Calculated properties

Task: estimate the r2SCAN+rVV10 with HSE06 band edges result for Ru(0001) deposited on Mg2PN3(100) (remark: this method failed a lab check: a barrier's change between two metals on one substrate).
Answer: electron barrier 3.25 eV and hole barrier 1.90 eV